| crystal | case | method | effective coordination number around Al | mean bond length around Al [Å] | effective coordination number around Hf | mean bond length around Hf [Å] | effective coordination number around Zr | mean bond length around Zr [Å] |
|---|---|---|---|---|---|---|---|---|
| Al,Ta co-doped antipolar orthorhombic Pbca Hf0.5Zr0.5O2 with 3.12% Al and 3.12% Ta on the cation sites | 0 GPa, Hf15Zr15AlTaO64 quasirandom supercell, single configuration | r2SCAN+rVV10 | 5.6 | 1.983 | 6.8 | 2.134 | 6.8 | 2.145 |